Simulation summary

With HISS+SOC, we obtain for Zr3ScAu4 [I4mm] a theoretical bandgap energy of 0.00 eV.